Calculated properties

[r2SCAN+rVV10] Cu2SiS3 in Cmc21: shear modulus = 40 GPa, Young's modulus = 104 GPa
[r²SCAN] dicobalt silicide in Pnma, #62: shear modulus = 117 GPa, Young's modulus = 302 GPa; vs expt.: Young's modulus 150 GPa
[r²SCAN] Ga2Ti6C in P4/mmm, #123: shear modulus = 81 GPa, Young's modulus = 204 GPa
[r²SCAN] Zn2CdZr2 in P4/mbm, #127: shear modulus = 55 GPa, Young's modulus = 141 GPa
[r2SCAN+rVV10] GaInAsP in R3m, #160: shear modulus = 38 GPa, Young's modulus = 98 GPa
[r²SCAN] Ti2ZrC3 in P-3m1, #164: shear modulus = 179 GPa, Young's modulus = 432 GPa
[r²SCAN] orthorhombic Sr2Si in Pnma: shear modulus = 19 GPa, Young's modulus = 47 GPa
[r²SCAN] Pt4Mg2Si3 in Cmce, #64: shear modulus = 46 GPa, Young's modulus = 126 GPa
[r2SCAN+rVV10] strontium disulfide in I4/mcm, #140: shear modulus = 33 GPa, Young's modulus = 83 GPa
[r²SCAN] AlInZnO4 in Cmcm, #63: shear modulus = 70 GPa, Young's modulus = 185 GPa
[r2SCAN+rVV10] ordered Ga0.5Al0.5Sb in R3m, #160: shear modulus = 33 GPa, Young's modulus = 83.6 GPa
[r2SCAN+rVV10] ZrHfSeS5 in Pm, #6: shear modulus = 24 GPa, Young's modulus = 60 GPa
[r2SCAN+D4] C15 BiAu2: shear modulus = 26 GPa, Young's modulus = 71 GPa
[r²SCAN] Co21In2B6 in Fm-3m: shear modulus = 71 GPa, Young's modulus = 192 GPa
[r²SCAN] SrB2O4 in Pbcn: shear modulus = 39 GPa, Young's modulus = 100 GPa
[r²SCAN] Hf4AlN3 in P6_3/mmc, #194: shear modulus = 134 GPa, Young's modulus = 330 GPa